First-principles data

Formula  Symmetry  Functional  Remark  Result
cubic MnRu  Pm$\bar{3}$m, no. 221  r²SCAN  -  formation energy -0.12 eV/atom
orthorhombic As$_{3}$CsFeMn$_{3}$  Pmm2, no. 25  r²SCAN+rVV10  the magnetic order is undecided  net magnetic moment μ 0.00 μB per atom